Calculated properties

DFT (r2SCAN) run on bixbyite In2O3, Mg_i center finished: magnesium Bader net charge at a total defect charge of +2 = 1.73 e
HSE06 on r2SCAN geometries run on amorphous InGaZnO4, O atom (neighbours Ga at 1.98 Å (which has 5 O), Zn at 2.01 Å (3 O), In at 2.23 Å (6 O), In at 2.23 Å (6 O); 3.23 Å from the defect) at an O vacancy (charge +1; the missing O was bonded to 1 Ga and 3 Zn; nearest metals Zn at 1.8 Å, Zn at 1.9 Å, Zn at 2.6 Å, Ga at 3.0 Å and In at 3.4 Å) (remark: not checked against measurements; a learned potential made the glass; this form is never the stable one in HSE06) finished: oxygen-17 isotropic hyperfine coupling (HFC) = -20.4 MHz, principal value of A(¹⁷O) with the smallest magnitude = -13.6 MHz, principal ¹⁷O hyperfine coupling constant of intermediate magnitude = -14.0 MHz, principal ¹⁷O hyperfine coupling constant of largest magnitude = -33.4 MHz